According to r2SCAN on r2SCAN+rVV10 geometries, a freestanding (101)-oriented tetragonal HfO2 (P42/nmc) thin film with a thickness of 6 cation layers (indexed on a 3.6 × 3.6 × 5.2 Å cell, bare, doped with 1 Si for Hf per 45 Å² cell, dopants in the middle layers) (remark: not checked against measurements) has a solution energy (taking up α-cristobalite and giving off monoclinic HfO2) of 0.906 eV per Si and a magnitude of the change on doping in the vacuum-level step of 0.11 eV.